Simulation summary

1. amorphous In-Ga-Zn oxide (In:Ga:Zn = 1:4:1), O atom (neighbours Ga at 1.81 Å (which has 4 O), Zn at 1.89 Å (4 O), Zn at 1.98 Å (5 O)), defect-free, quenched sample 5, 1 eV broadening, energy scale calibrated to ZnO's measured peak: r²SCAN with half a core hole (remark: such values missed their lab check; a learned potential made the glass) O K-edge onset energy (σ = 0.25 Mb) 532.43 eV, centroid energy of the O K-edge absorption spectrum between 528 and 548 eV 539.00 eV, E_peak (O K-edge XAS, peak 1 of 4) 535.6 eV, energy of the 2nd of 4 peaks in the O K-edge XANES 538.9 eV, O K-edge absorption peak energy (3rd of 4 peaks) 541.8 eV, 4th peak energy in O K-XANES (of 4 peaks) 544.8 eV
2. amorphous Ga-Zn-O with Ga:Zn = 1:5, O atom (neighbours Ga at 1.89 Å (which has 4 O), Zn at 1.89 Å (3 O), Zn at 2.01 Å (4 O), Zn at 2.06 Å (4 O)), undefected host, quenched structure no. 2, broadening width 1 eV, energies corrected to reproduce the experimental peak in ZnO: r²SCAN with a full core hole (remark: such values missed their lab check; a learned potential made the glass) O K-edge onset energy (σ = 0.25 Mb) 532.51 eV, centroid energy of the O K-edge absorption spectrum between 528 and 548 eV 538.96 eV, E_peak (O K-edge XAS, peak 1 of 3) 534.4 eV, energy of the 2nd of 3 peaks in the O K-edge XANES 537.9 eV, O K-edge absorption peak energy (3rd of 3 peaks) 543.0 eV
3. amorphous In-Ga-O with In:Ga = 1:2, O atom (neighbours Ga at 1.91 Å (which has 4 O), Ga at 1.92 Å (4 O), In at 2.26 Å (5 O); 1.64 Å from the defect) at an O vacancy (charge +2; the missing O was bonded to 3 Ga; nearest metals Ga at 1.9 Å, Ga at 2.1 Å, Ga at 2.4 Å, Ga at 3.1 Å and In at 3.3 Å), broadened by 1 eV, energy scale aligned to the experimental peak of ZnO: r²SCAN with a full core hole (remark: such values missed their lab check; a learned potential made the glass) O K-edge onset energy (σ = 0.25 Mb) 532.42 eV, centroid energy of the O K-edge absorption spectrum between 528 and 548 eV 538.18 eV, E_peak (O K-edge XAS, peak 1 of 3) 534.3 eV, energy of the 2nd of 3 peaks in the O K-edge XANES 536.8 eV, O K-edge absorption peak energy (3rd of 3 peaks) 543.7 eV
4. amorphous InGaZnO4 (cooled at 3 K/ps), O atom (neighbours Zn at 1.98 Å (which has 4 O), In at 2.08 Å (5 O), In at 2.13 Å (5 O), In at 2.54 Å (4 O); 3.09 Å from the defect) at an O vacancy (charge 0; the missing O was bonded to 3 In; nearest metals In at 1.9 Å, In at 2.0 Å, In at 2.1 Å, Zn at 2.9 Å and Ga at 3.4 Å), 1 eV broadening, energy scale calibrated to ZnO's measured peak: LAK with a full core hole on r²SCAN geometries (remark: such values missed their lab check; a learned potential made the glass) O K-edge onset energy (σ = 0.25 Mb) 531.06 eV, centroid energy of the O K-edge absorption spectrum between 528 and 548 eV 538.14 eV, E_peak (O K-edge XAS, peak 1 of 4) 532.3 eV, energy of the 2nd of 4 peaks in the O K-edge XANES 535.0 eV, O K-edge absorption peak energy (3rd of 4 peaks) 537.5 eV, 4th peak energy in O K-XANES (of 4 peaks) 541.5 eV